Simulation summary

## diamond (C), substitutional Mo, charge +1, spin 1/2, about C2v symmetry, nucleus: C with 3 C at 1.50 to 1.52 Å and 1 Mo at 1.85 Å, 1.85 Å from the atom with the most spin, mean of 2 alike
HSE06 results
¹³C hyperfine A-tensor eigenvalue closest to zero: -12.9 MHz
¹³C hyperfine tensor eigenvalue with the second-largest absolute value: -13.8 MHz
A(¹³C) principal value (largest in magnitude): -15.7 MHz
core-polarization correction to the ¹³C Fermi-contact hyperfine coupling: 2.61 MHz

## 4H-SiC [P63mc], Si on C's site next to vanadium (V, which isn't a vacancy) on Si's site, 4H polytype, charge -1, spin 1, on the quasi-cubic site of C and the quasi-cubic site of Si, about C3v symmetry, nucleus: C with 4 Si at 1.87 to 1.89 Å, 3.99 Å from the atom with the most spin, mean of 6 alike
HSE06 results
¹³C hyperfine A-tensor eigenvalue closest to zero: 3.40 MHz
¹³C hyperfine tensor eigenvalue with the second-largest absolute value: 3.59 MHz
A(¹³C) principal value (largest in magnitude): 5.01 MHz
core-polarization correction to the ¹³C Fermi-contact hyperfine coupling: -0.25 MHz